| Compound | Method | Remark | Result |
|---|---|---|---|
| non-crystalline 79.2SiO2–16.7ZrO2–4.2B2O3 (mol%) | r2SCAN+rVV10 | a learned potential made the glass | density 2.632 g/cm³; Young's modulus 61.1 GPa; mean coordination of the cations 4.12; mean bond length 1.689 Å; formation energy -3.02 eV/atom |
| non-crystalline Ge30S48Se22 | r2SCAN with HSE06's shift | a learned potential made the glass; this method failed a lab check: Tauc gap, between like materials | calculated Tauc gap 2.07 eV |